Simulation summary

Task: estimate the r2SCAN+rVV10 result for rock-salt TiN.
Answer: formation energy per atom -2.0 eV/atom
When it is measured, the formation enthalpy is -338 kJ/mol (rock-salt (B1), 293 K).

Q: What does hybrid DFT (HSE06) give for monoclinic Cu(C5H3O2N2)(N3) (space group #15)?
A: The computed energy band gap is 3.0 eV.

Task: estimate the r2SCAN+U result for trigonal MnCaTeO6 (space group #149).
Answer: V/N 12 Å^3/atom

Q: What does r2SCAN, from the Fermi surface give for rhombohedral Al9Ni3Er (space group #155)?
A: The average plasma frequency ωp is 3.35 eV.